DFT results

ZnCs2F5 (space group P4/mmm), neutral V(F) defect (6-fold site), 32-atom supercell, referenced to the pure elements | GGA-PBEsol | formation energy 0.58 eV
Cu5NiPt2 (space group Pmmm), neutral Cu(Pt) defect, 32-atom supercell, referenced to the pure elements | r2SCAN meta-GGA | formation energy 0.52 eV
B33 HfPt (space group Cmcm), neutral Pt-on-Hf antisite, 24-atom cell, Hf-rich | r2SCAN meta-GGA | formation energy 4.36 eV
Ca3Ir2Si4 (space group C2/m), neutral Ir-on-Ca antisite (15-fold site), 27-atom cell, from the pure elements | HSE06 hybrid DFT (remark: doubtful: it includes the strain energy of another functional's geometry) | formation energy 1.92 eV
Cu5PdBaP2 (space group P4/mmm), neutral P(Pd) defect, 36-atom supercell, referenced to the pure elements | PET-OMat-S (machine-learned potential) | formation energy -0.11 eV
Zn3CuSc3Si2 (space group P31m), neutral V(Sc) defect, 27-atom supercell, referenced to the pure elements | HSE06 hybrid DFT (remark: doubtful: it includes the strain energy of another functional's geometry) | formation energy 3.60 eV
CaSb3 (space group C2/m), neutral Sb interstitial, 32-atom cell, Sb-rich | r2SCAN meta-GGA | formation energy 1.61 eV
Ga2NbMg (space group P4/mmm), neutral V(Nb) defect, 32-atom supercell, referenced to the pure elements | r2SCAN meta-GGA | formation energy -0.37 eV
Zn5CdMg2O8 (space group P3m1), neutral Zn(Mg) defect (site 1 of 2), 48-atom supercell, referenced to the pure elements | MACE-MPA-0 (machine-learned potential) | formation energy 2.35 eV
Pd3Au2In2 (space group R-3m), neutral Pd vacancy (14-fold site), 28-atom cell, from the pure elements | r2SCAN meta-GGA | formation energy 1.08 eV
Mo3WSe4Te4 (space group Pmm2), neutral V(Se) defect (next to 3 Mo), 24-atom supercell, referenced to the pure elements | MS2 (remark: doubtful: it includes the strain energy of another functional's geometry) | formation energy 3.17 eV
MgZnGa4O8 (space group R3m), neutral Zn-on-Mg antisite, 56-atom cell, from the pure elements | PET-OMat-S (machine-learned potential) | formation energy 2.94 eV
Sn2AgTeSe3 (space group R-3m), neutral V(Ag) defect, 28-atom supercell, referenced to the pure elements | SCAN+rVV10 (remark: doubtful: it includes the strain energy of another functional's geometry) | formation energy -0.12 eV
InAgRbCl6 (space group C2), neutral Ag(i) defect, 27-atom supercell, referenced to the pure elements | PET-MAD-S 1.6 (machine-learned potential) (remark: doubtful) | formation energy -1.28 eV
CuRh2Sr3 (space group R-3c), neutral Rh(i) defect, 24-atom supercell, referenced to the pure elements | r2SCAN+SOC (remark: doubtful: it includes the strain energy of another functional's geometry) | formation energy 0.89 eV
GaIn8Ca2 (space group P4/mmm), neutral V(In) defect (site 2 of 3), 33-atom supercell, referenced to the pure elements | GGA-PBEsol (remark: doubtful: it relaxed to a cell whose proportions differ from the given one's by over 8%) | formation energy 0.88 eV
PdSi3P4 (space group I-42m), neutral P(Si) defect (site 1 of 2), 32-atom supercell, referenced to the pure elements | r2SCAN meta-GGA | formation energy 1.57 eV
Li2CaHfF8 (space group I-4), neutral F vacancy (next to 1 Li), 24-atom cell, from the pure elements | MS1 (remark: doubtful: it includes the strain energy of another functional's geometry) | formation energy 6.45 eV
CdPb2Se2Te (space group P-3m1), neutral Te(Pb) defect, 24-atom supercell, referenced to the pure elements | BEEF-vdW | formation energy 1.53 eV
Sn3AuPt4Ca2 (space group P-4m2), neutral Ca(Sn) defect (5-fold site), 30-atom supercell, referenced to the pure elements | r2SCAN+rVV10 | formation energy 0.70 eV
Ga4Al2PAs5 (space group P1), neutral As-on-Al antisite (site 1 of 2), 24-atom cell, from the pure elements | HSE06 hybrid DFT (remark: doubtful: it includes the strain energy of another functional's geometry) | formation energy 2.95 eV
PdRuYSi2 (space group I-4m2), neutral H(i) defect, 25-atom supercell, referenced to the pure elements | TM (remark: doubtful: it includes the strain energy of another functional's geometry) | formation energy 0.19 eV
ordered Cd0.25Zn0.75O (space group R-3m), neutral Zn(Cd) defect, 32-atom supercell, referenced to the pure elements | GGA-PBEsol | formation energy -0.47 eV
AuGa2Se4 (space group P-42m), neutral Ga vacancy, 28-atom cell, from the pure elements | SG4 (remark: doubtful: it includes the strain energy of another functional's geometry) | formation energy 2.13 eV